crystal; space group; system; functional; largest on-site spin moment [μ_B]
BaSrV4O8; P2_1, monoclinic; -; r2SCAN; 1.880
CdCr2O5; Cmcm, orthorhombic; -; PBE+U; 2.230
K2Ti2MnO7; P2_12_12, orthorhombic; -; r2SCAN; 2.730
ScFeCl6; -; ultrathin sheet, -1% biaxial strain in its plane; PW91; 3.880